Simulation summary

When AgAu4 (space group C2/m) is calculated with PET-OMAD-S (machine-learned potential), the lowest optical phonon frequency at Γ (imaginary shown as negative) is 61.22 cm-1.
When ordered In0.5Al0.5Sb (space group P3m1) is calculated with LDA, the lowest optical phonon frequency at Γ (imaginary shown as negative) is 37.38 cm-1.
We ran PBEsol on MgZn4O5 (space group C2/m) (-0.5% biaxial strain in the (001) plane) and found that its lowest optical phonon frequency at Γ (imaginary shown as negative) is 123.9 cm-1, its direction-averaged optical dielectric constant is 4.895 and its n∞ (orientational average) is 2.212.
When F5InOSb (space group C2/m) is calculated with SevenNet-0 (machine-learned potential), the lowest optical phonon frequency at Γ (imaginary shown as negative) is 29.14 cm-1.